Computed values

With HSE06 on r2SCAN geometries, we obtain for an O atom (bonded to 1 In and 2 Zn; 3.61 Å from the defect) at interstitial H (charge -1; as a hydroxyl; nearest metals In at 2.7 Å, In at 2.8 Å, Ga at 3.2 Å, In at 3.5 Å and Zn at 3.5 Å) in InGaZnO$_4$ (amorphous, quench rate = 270 K/ps) (remark: such values missed their lab check; a learned potential made the glass; it may ionize in a larger cell; metals trap two of the electrons, and in HSE06 such forms are almost never as stable as charge +1) a C_Q (e²qQ/h) of ¹⁷O of 4.85 MHz.
Calculations on an O atom (bonded to 3 In; 2.97 Å from the defect) at interstitial H (charge +1; as a hydroxyl; nearest metals Zn at 2.5 Å, In at 2.6 Å, In at 2.9 Å, In at 3.1 Å and Ga at 3.2 Å) in amorphous phase of In-Ga-Zn-O with 4:2:3 cation stoichiometry with HSE06 on r2SCAN geometries (remark: such values missed their lab check; a learned potential made the glass) yield a C_Q (e²qQ/h) of ¹⁷O of 6.68 MHz.
Calculations on an O atom (bonded to 3 Ga; 2.54 Å from the defect) at an O vacancy holding one H (charge -1; as H on metal; the missing O was bonded to 2 Ga and 1 Zn; nearest metals Ga at 1.2 Å, Ga at 1.8 Å, Zn at 2.5 Å, Ga at 3.3 Å and Ga at 3.3 Å) in amorphous GaZnO_x (Ga/Zn = 5/1) with LAK on r2SCAN geometries (remark: such values missed their lab check; a learned potential made the glass; metals trap two of the electrons, and in HSE06 such forms are almost never as stable as charge +1) yield a C_Q (e²qQ/h) of ¹⁷O of 5.38 MHz.
With LAK on r2SCAN geometries, we obtain for an O atom (bonded to 3 In and 1 Ga; 2.69 Å from the defect) at an O vacancy (charge 0; the missing O was bonded to 4 In; nearest metals In at 1.9 Å, In at 2.1 Å, In at 2.2 Å, In at 2.6 Å and In at 3.6 Å) in amorphous InGaO_x (In/Ga = 2/1) (remark: such values missed their lab check; a learned potential made the glass; it may ionize in a larger cell) a C_Q (e²qQ/h) of ¹⁷O of 2.68 MHz.
With LAK on r2SCAN geometries, we obtain for an O atom (bonded to 2 In and 2 Ga; 3.50 Å from the defect) at an O vacancy holding one H (charge +1; as H on metal; the missing O was bonded to 3 In and 1 Ga; nearest metals Ga at 1.8 Å, In at 2.3 Å, In at 2.4 Å, Ga at 3.2 Å and In at 3.3 Å) in amorphous InGaO_x (In/Ga = 1/1) (remark: such values missed their lab check; a learned potential made the glass) a C_Q (e²qQ/h) of ¹⁷O of 3.80 MHz.
With HSE06 on r2SCAN geometries, we obtain for an O atom (bonded to 1 In and 2 Ga; 3.97 Å from the defect) at an O vacancy holding two H (charge +2; as one H on metal and a hydroxyl; the missing O was bonded to 1 Ga and 3 Zn; nearest metals Ga at 1.7 Å, Zn at 2.1 Å, Zn at 2.2 Å, Zn at 2.7 Å and Ga at 3.0 Å) in amorphous In-Ga-Zn oxide (In:Ga:Zn = 1:3:2) (remark: such values missed their lab check; a learned potential made the glass; includes a lasting rearrangement of the glass) a C_Q (e²qQ/h) of ¹⁷O of 5.97 MHz.
With r²SCAN, we obtain for an O atom (neighbours Zn at 1.94 Å (which has 4 O), Zn at 1.99 Å (4 O), In at 2.10 Å (6 O), In at 2.25 Å (5 O); 2.75 Å from the defect) at an O vacancy holding one H (charge -1; as H on metal; the missing O was bonded to 2 In and 1 Zn; nearest metals Zn at 1.8 Å, In at 2.1 Å, In at 2.3 Å, In at 3.3 Å and In at 3.4 Å) in amorphous In-Ga-Zn oxide (In:Ga:Zn = 2:1:3) (remark: such values missed their lab check; a learned potential made the glass; metals trap two of the electrons, and in HSE06 such forms are almost never as stable as charge +1; includes a lasting rearrangement of the glass) a C_Q (e²qQ/h) of ¹⁷O of -2.20 MHz and an electric field gradient asymmetry parameter of 0.41.
With r²SCAN, we obtain for an O atom (bonded to 2 In, 1 Ga and 1 Zn at 1.85 to 2.31 Å) in amorphous In-Ga-Zn oxide (In:Ga:Zn = 1:1:2) (defect-free, quenched sample 1) (remark: such values missed their lab check; a learned potential made the glass) a C_Q (e²qQ/h) of ¹⁷O of -2.82 MHz and an electric field gradient asymmetry parameter of 0.73.
With LAK on r2SCAN geometries, we obtain for an O atom (bonded to 2 In and 2 Zn; 3.19 Å from the defect) at an O vacancy holding one H (charge -1; as H on metal; the missing O was bonded to 1 In and 3 Zn; nearest metals Zn at 1.5 Å, Zn at 2.0 Å, Zn at 2.1 Å, In at 2.1 Å and In at 3.5 Å) in amorphous InZnO_x (In/Zn = 1/3) (remark: such values missed their lab check; a learned potential made the glass; it may ionize in a larger cell; metals trap two of the electrons, and in HSE06 such forms are almost never as stable as charge +1) a C_Q (e²qQ/h) of ¹⁷O of 2.77 MHz.
With HSE06 on r2SCAN geometries, we obtain for an O atom (bonded to 2 In, 1 Ga and 1 Zn; 3.90 Å from the defect) at interstitial H (charge -1; as H on metal; nearest metals In at 1.8 Å, In at 2.5 Å, In at 2.9 Å, Zn at 3.3 Å and Zn at 3.5 Å) in amorphous phase of In-Ga-Zn-O with 4:1:1 cation stoichiometry (remark: such values missed their lab check; a learned potential made the glass; usually not the lowest form at this charge; includes a lasting rearrangement of the glass) a C_Q (e²qQ/h) of ¹⁷O of -2.15 MHz.
Calculations on an O atom (bonded to 2 In, 1 Ga and 1 Zn; 2.70 Å from the defect) at interstitial H (charge -1; as H on metal; nearest metals Ga at 1.7 Å, Zn at 1.7 Å, In at 3.0 Å, Ga at 3.0 Å and In at 3.2 Å) in amorphous phase of In-Ga-Zn-O with 2:2:1 cation stoichiometry with LAK on r2SCAN geometries (remark: such values missed their lab check; a learned potential made the glass; usually not the lowest form at this charge; includes a lasting rearrangement of the glass; the sign means little, as η is near 1) yield a C_Q (e²qQ/h) of ¹⁷O of 1.60 MHz.
With HSE06 on r2SCAN geometries, we obtain for an O atom (bonded to 2 In and 1 Ga; 2.30 Å from the defect) at an O vacancy (charge +2; the missing O was bonded to 2 In and 1 Ga; nearest metals In at 2.3 Å, Ga at 2.4 Å, In at 2.4 Å, In at 2.7 Å and Ga at 3.5 Å) in amorphous phase of In-Ga-Zn-O with 2:1:1 cation stoichiometry (remark: such values missed their lab check; a learned potential made the glass; includes a lasting rearrangement of the glass) a C_Q (e²qQ/h) of ¹⁷O of 5.14 MHz.
With HSE06 on r2SCAN geometries, we obtain for an O atom (bonded to 2 In and 2 Ga; 2.62 Å from the defect) at interstitial H (charge -1; as H on metal; nearest metals Zn at 1.6 Å, In at 1.9 Å, Ga at 2.8 Å, In at 2.9 Å and In at 2.9 Å) in amorphous phase of In-Ga-Zn-O with 1:2:1 cation stoichiometry (remark: such values missed their lab check; a learned potential made the glass; usually not the lowest form at this charge; the sign means little, as η is near 1) a C_Q (e²qQ/h) of ¹⁷O of -2.83 MHz.
Calculations on an O atom (neighbours In at 2.12 Å (which has 5 O), In at 2.18 Å (6 O), In at 2.22 Å (5 O), In at 2.23 Å (6 O); 2.38 Å from the defect) at an O vacancy (charge +2; the missing O was bonded to 3 In and 1 Zn; nearest metals Zn at 1.9 Å, In at 2.1 Å, In at 2.4 Å, In at 2.9 Å and In at 3.3 Å) in amorphous In-Zn oxide (In:Zn = 2:1) with HSE06 on r2SCAN geometries (remark: such values missed their lab check; a learned potential made the glass; includes a lasting rearrangement of the glass) yield a C_Q (e²qQ/h) of ¹⁷O of -1.83 MHz and an electric field gradient asymmetry parameter of 0.69.
With HSE06 on r2SCAN geometries, we obtain for an O atom (bonded to 3 Ga; 2.43 Å from the defect) at an O vacancy (charge +2; the missing O was bonded to 4 Ga; nearest metals Ga at 1.9 Å, Ga at 2.1 Å, Ga at 2.4 Å, Ga at 2.6 Å and Ga at 3.1 Å) in amorphous Ga2O3 (remark: such values missed their lab check; a learned potential made the glass) a C_Q (e²qQ/h) of ¹⁷O of 6.48 MHz.
Calculations on an O atom (bonded to 3 Ga; 3.43 Å from the defect) at interstitial H (charge -1; as a hydroxyl; nearest metals Ga at 2.5 Å, Ga at 2.5 Å, Zn at 2.6 Å, Zn at 2.7 Å and Ga at 3.1 Å) in amorphous GaZnO_x (Ga/Zn = 2/1) with LAK on r2SCAN geometries (remark: such values missed their lab check; a learned potential made the glass; metals trap two of the electrons, and in HSE06 such forms are almost never as stable as charge +1; includes a lasting rearrangement of the glass) yield a C_Q (e²qQ/h) of ¹⁷O of 4.80 MHz.
With LAK on r2SCAN geometries, we obtain for an O atom (bonded to 4 In at 2.17 to 2.25 Å) in amorphous In-Ga oxide (In:Ga = 3:1) (defect-free, quenched sample 4) (remark: such values missed their lab check; a learned potential made the glass) a C_Q (e²qQ/h) of ¹⁷O of 2.05 MHz.
Calculations on an O atom (bonded to 4 Zn; 3.33 Å from the defect) at interstitial H (charge -1; as H on metal; nearest metals Zn at 1.7 Å, Zn at 1.8 Å, Zn at 2.6 Å, Zn at 3.3 Å and Zn at 3.3 Å) in amorphous GaZnO_x (Ga/Zn = 1/5) with LAK on r2SCAN geometries (remark: such values missed their lab check; a learned potential made the glass; usually not the lowest form at this charge) yield a C_Q (e²qQ/h) of ¹⁷O of 1.52 MHz.
With r²SCAN, we obtain for an O atom (bonded to 1 In, 1 Ga and 1 Zn; 3.71 Å from the defect) at an O vacancy holding one H (charge -1; as H on metal; the missing O was bonded to 2 In, 1 Ga and 1 Zn; nearest metals In at 2.0 Å, Zn at 2.0 Å, Ga at 2.5 Å, In at 2.6 Å and Zn at 3.1 Å) in amorphous phase of In-Ga-Zn-O with 1:3:6 cation stoichiometry (remark: such values missed their lab check; a learned potential made the glass; the structure isn't a minimum in HSE06; metals trap two of the electrons, and in HSE06 such forms are almost never as stable as charge +1; includes a lasting rearrangement of the glass) a C_Q (e²qQ/h) of ¹⁷O of 6.07 MHz and an electric field gradient asymmetry parameter of 0.47.
With LAK on r2SCAN geometries, we obtain for an O atom (neighbours Ga at 1.96 Å (which has 4 O), Ga at 1.97 Å (5 O), In at 2.43 Å (6 O), In at 2.44 Å (7 O); 2.55 Å from the defect) at interstitial H (charge -1; as H on metal; nearest metals Ga at 1.7 Å, In at 1.9 Å, In at 3.0 Å, Ga at 3.0 Å and In at 3.2 Å) in amorphous phase of In-Ga-Zn-O with 2:1:2 cation stoichiometry (remark: such values missed their lab check; a learned potential made the glass; usually not the lowest form at this charge) a C_Q (e²qQ/h) of ¹⁷O of -2.85 MHz and an electric field gradient asymmetry parameter of 0.60.
Calculations on an O atom (bonded to 1 Ga and 2 Zn; 3.70 Å from the defect) at an O vacancy holding one H (charge -1; as H on metal; the missing O was bonded to 2 Ga and 1 Zn; nearest metals Zn at 1.6 Å, Ga at 1.8 Å, Zn at 3.0 Å, Ga at 3.2 Å and Zn at 3.3 Å) in amorphous GaZnO_x (Ga/Zn = 1/2) with LAK on r2SCAN geometries (remark: such values missed their lab check; a learned potential made the glass; metals trap two of the electrons, and in HSE06 such forms are almost never as stable as charge +1) yield a C_Q (e²qQ/h) of ¹⁷O of 4.72 MHz.
With HSE06 on r2SCAN geometries, we obtain for an O atom (bonded to 2 In, 1 Ga and 1 Zn; 2.58 Å from the defect) at an O vacancy (charge 0; the missing O was bonded to 2 In, 1 Ga and 1 Zn; nearest metals In at 1.5 Å, In at 1.7 Å, Ga at 2.3 Å, Zn at 2.9 Å and Ga at 3.4 Å) in amorphous phase of In-Ga-Zn-O with 3:1:2 cation stoichiometry (remark: such values missed their lab check; a learned potential made the glass; includes a lasting rearrangement of the glass) a C_Q (e²qQ/h) of ¹⁷O of -2.37 MHz.